Simulation summary

Within PBEsol, a freestanding sheet of PbO (biaxially strained in plane by +1.5%) is found to have an ionization energy of 4.60 eV.
Within PBE, a freestanding sheet of InSe (+1.6% in-plane uniaxial strain perpendicular to the shortest lattice vector) is found to have an ionization energy of 5.91 eV.